Calculated properties

| Compound | System | Method | Remark | Shortest Co-Co distance in the cluster [Å] | Nearest-neighbor distance to a surface N atom [Å] | Cluster net charge from Bader analysis [e] | Σm_Hirshfeld over the cluster atoms (spin only) [μB] | Cluster–substrate binding energy excluding the relaxation of the detached cluster (positive = bound) [eV] |
|---|---|---|---|---|---|---|---|---|
| Co_5 cluster on the clean GaN(10-10) surface | lowest-energy structure lying parallel to the surface | r2SCAN+rVV10 | its magnetic state differs between methods | 2.12 | 1.90 | 1.01 | 10.9 | 9.05 |